Computed values

Task: estimate the r2SCAN+rVV10 result for rhombohedral Sc2InS (R-3m).
Answer: bulk modulus B 84 GPa

Task: estimate the r²SCAN result for triclinic CaAg7Cd4Ge4S16 (P1).
Answer: bulk modulus B 50 GPa

Q: What does r²SCAN give for IrZn7Ge8As12P4 (P1)?
A: The bulk modulus B is 72 GPa.

Task: estimate the r2SCAN+rVV10 result for olivine-type sodium tetrachlorozincate.
Answer: bulk modulus B 22 GPa

Q: What does r²SCAN give for tetragonal Ca5In3 (I4/mcm)?
A: The bulk modulus B is 29 GPa.

Task: estimate the r2SCAN+rVV10 result for monoclinic TbGaSn2O7 (P21/c).
Answer: bulk modulus B 105 GPa

Task: estimate the r²SCAN result for hexagonal CaCuBi (P63/mmc).
Answer: bulk modulus B 51 GPa

Q: What does r²SCAN give for monoclinic sodium ditellurite (C2/c)?
A: The bulk modulus B is 34 GPa.

Q: What does r²SCAN give for orthorhombic yttrium selenide fluoride (Cmcm)?
A: The bulk modulus B is 59 GPa.

Q: What does r2SCAN+rVV10 give for MgGa3As3Te (R3m)?
A: The bulk modulus B is 61 GPa.

Q: What does r²SCAN give for tetragonal TcBe4Cd3Sn8P16 (I-4)?
A: The bulk modulus B is 72 GPa.

Task: estimate the r²SCAN result for rhombohedral Zr30Sn18Si5Sb (R-3m).
Answer: bulk modulus B 116 GPa

Task: estimate the r²SCAN result for rhombohedral Ca2Mg2Zn15 (R-3m).
Answer: bulk modulus B 72 GPa

Task: estimate the r²SCAN result for beta-diplatinum silicide.
Answer: bulk modulus B 218 GPa

Task: estimate the LDA result for orthorhombic Ba4BiS2 (Cmcm).
Answer: bulk modulus B 34 GPa

Task: estimate the r²SCAN result for FeRh3Al4 (P4/mmm).
Answer: bulk modulus B 190 GPa

Task: estimate the r2SCAN+rVV10 result for trigonal GdAuTe2 (P3m1).
Answer: bulk modulus B 59 GPa

Task: estimate the r²SCAN result for tetragonal ScPdPt6 (P4/mmm).
Answer: bulk modulus B 232 GPa

Task: estimate the r²SCAN result for orthorhombic Ba2MnO4 (Pnma).
Answer: bulk modulus B 72 GPa

Q: What does r²SCAN give for orthorhombic Ga4SnO7 (Pmn21)?
A: The bulk modulus B is 43 GPa.

Task: estimate the r2SCAN+rVV10 result for Th2S3 (Pnma).
Answer: bulk modulus B 103 GPa

Q: What does r²SCAN give for rhombohedral Y3Mg2CrS8 (R-3m)?
A: The bulk modulus B is 68 GPa.

Task: estimate the r²SCAN result for trigonal CuSi35C36 (P3m1).
Answer: bulk modulus B 224 GPa

Q: What does r²SCAN give for InMoO4 (Cmmm)?
A: The bulk modulus B is 208 GPa.